Computed values

## CCN adsorbed on Al-terminated θ-CuAl2(001)
rev-vdW-DF2 results
minimum bond length from adsorbed-species carbon to surface aluminum: 2.06 Å
minimum bond length from adsorbed-species nitrogen to surface aluminum: 1.93 Å
adsorbate C–C bond length: 1.35 Å
length of the C–N bond in the adsorbed state: 1.22 Å

## C2 adsorbate on the Al3Sc(111) slab with mixed Al–Sc termination and a pre-existing Al adlayer of 13.8 atoms/nm², 1.16 nm² cell
rev-vdW-DF2 results
minimum bond length from adsorbed-species carbon to surface aluminum: 1.95 Å
minimum bond length from adsorbed-species carbon to surface scandium: 2.26 Å
adsorbate C–C bond length: 1.55 Å